Calculated properties

1. cubic indium(III) oxide, platinum replacing indium, S6-symmetric In site, charge +2, 1 unpaired electron: HSE on-site force constant of Pt (softest direction) 34.9 eV/Å², on-site force constant of Pt (intermediate direction) 46.8 eV/Å², on-site force constant of Pt (stiffest direction) 51.3 eV/Å²
2. ZnO (zinc oxide), platinum replacing zinc, charge -1, 1 unpaired electron, Pt relaxed off the site: GGA-PBEsol on-site force constant of Pt (softest direction) 6.5 eV/Å², on-site force constant of Pt (intermediate direction) 8.4 eV/Å², on-site force constant of Pt (stiffest direction) 21.6 eV/Å²